First-principles data

* YB6 [Pm-3m], v_Y^{0}, B-rich limit, 28-atom supercell: WC (remark: doubtful: it includes the strain energy of another functional's geometry) formation energy 1.04 eV
* Ti4Si3Ge [P2/m], v_Ti^{0} (site 1 of 2), 32-atom supercell, elemental reference states: r2SCAN formation energy 1.76 eV
* MoWSi4 [Cmmm], Mo_W^{0}, 36-atom supercell, elemental reference states: PBEsol formation energy -0.46 eV
* LiRhAl2 [I4/mmm], neutral Al-on-Li antisite, under +2% of biaxial strain in the (001) plane, 32-atom cell, from the pure elements: PET-OMat-S (machine-learned potential) formation energy 0.79 eV
* Cd5SSe4 [Imm2], neutral Li interstitial, 30-atom cell, from the pure elements: PBE formation energy -0.52 eV
* WMoP3As [Cm], v_As^{0}, 36-atom supercell, elemental reference states: PET-OMat-S (machine-learned potential) formation energy 1.25 eV
* CdZnO2 [P3m1], v_Cd^{0} (site 3 of 3), 36-atom supercell, elemental reference states: PET-OMat-S (machine-learned potential) formation energy 4.62 eV
* AlIn3P4 [P-43m], Li_i^{0}, 32-atom supercell, elemental reference states: PBEsol+D3 (remark: doubtful: it includes the strain energy of another functional's geometry) formation energy 0.28 eV
* SnScSbTe4, neutral Sn-on-Sb antisite in a sheet, 28-atom cell, from the pure elements: LAK (remark: doubtful: it includes the strain energy of another functional's geometry) formation energy -0.35 eV
* Hf5S9Se [P3m1], v_S^{0} (site 8 of 9), 45-atom supercell, elemental reference states: rev-vdW-DF2 formation energy 4.52 eV
* HgBa2CuO4 [P4/mmm], Hg_i^{0}, 32-atom supercell, elemental reference states: PBE (remark: doubtful: it includes the strain energy of another functional's geometry) formation energy 1.36 eV
* TaNbN [P31m], neutral Ta vacancy, 27-atom cell, from the pure elements: MACE-MPA-0 (machine-learned potential) formation energy 2.46 eV
* ScAlO3 [R3c], neutral Sc vacancy, 40-atom cell, from the pure elements: r2SCAN formation energy 13.66 eV
* Sn2Ge5Si [P3m1], H_i^{0}, 32-atom supercell, elemental reference states: PBE (remark: doubtful: it includes the strain energy of another functional's geometry) formation energy 1.23 eV
* Ru3Ni [P-6m2], Ru_Ni^{0}, (0001) biaxial strain ε = +1%, 36-atom cell, Ru-rich limit: r2SCAN (remark: doubtful: it includes the strain energy of another functional's geometry) formation energy 0.06 eV
* LiMg3Ag4 [Im-3m], v_Mg^{0}, 32-atom supercell, elemental reference states: PBE (remark: doubtful) formation energy 1.42 eV
* Hf3TiS8 [P2/m], v_S^{0} (site 1 of 4), 24-atom supercell, elemental reference states: r²SCAN+D3(BJ) (remark: doubtful) formation energy 3.85 eV
* Zr3Si3N8 [R3], v_N^{0} (next to 3 Si), 28-atom supercell, elemental reference states: MACE-MPA-0 (machine-learned potential) formation energy 3.28 eV
* Cd3Se2Te [P3m1], v_Cd^{0} (site 4 of 6), 36-atom supercell, elemental reference states: PBEsol formation energy 2.67 eV
* CsAlBr4 [Pnma], v_Br^{0} (site 2 of 3), 24-atom supercell, elemental reference states: PBE formation energy 3.19 eV
* ZrSeTe [P3m1], v_Te^{0}, 27-atom supercell, elemental reference states: vdW-DF (remark: doubtful: it includes the strain energy of another functional's geometry) formation energy 2.02 eV
* Zr2S3Se [P-3m1], neutral Se vacancy, 36-atom cell, from the pure elements: PET-OMat-S+D3(BJ) (machine-learned potential) formation energy 2.73 eV
* Hf2ZrSe6 [P-3m1], v_Se^{0} (site 1 of 3), 36-atom supercell, elemental reference states: MACE-MPA-0+D3(BJ) (machine-learned potential) formation energy 3.30 eV
* MgHfO3 [R3c], neutral O interstitial, 40-atom cell, from the pure elements: PW91 (remark: doubtful: it includes the strain energy of another functional's geometry) formation energy 1.68 eV
* cubic In2O3, O_i^{0}, O-rich limit, 40-atom supercell: PBEsol (remark: doubtful: it includes the strain energy of another functional's geometry) formation energy 1.30 eV
* GaAlN2 [Cm], v_Al^{0} (site 3 of 3), 24-atom supercell, elemental reference states: PBEsol formation energy 9.35 eV
* TiTaAl6 [P4/mmm], neutral Ti vacancy, 32-atom cell, from the pure elements: LDA (remark: doubtful: it includes the strain energy of another functional's geometry) formation energy 2.79 eV
* HfTiO4 [P-421m], H_i^{0}, 24-atom supercell, elemental reference states: PBE formation energy 0.57 eV
* NaCl-type TlI, v_Tl^{0}, I-rich limit, 32-atom supercell: PET-OMat-S (machine-learned potential) formation energy -0.19 eV
* MoAl5 [R-3c], v_Al^{0} (next to 9 Al and 3 Mo), Al-rich limit, 48-atom supercell: PET-OMAD-S (machine-learned potential) formation energy 1.41 eV
* ZrPtSe3Te [P3m1], v_Pt^{0}, 24-atom supercell, elemental reference states: MACE-MPA-0 (machine-learned potential) (remark: doubtful: it includes the strain energy of another functional's geometry) formation energy 2.85 eV
* hcp Al [P63/mmc], neutral H interstitial, 48-atom cell, from the pure elements: LDA (remark: doubtful: it includes the strain energy of another functional's geometry) formation energy 0.42 eV